First-principles data

formula & symmetry & method & cohesive energy [eV/atom] \\
\hline
C1 O2 & P4$_{2}$/mnm, no. 136 & AFQMC & 5.694 \\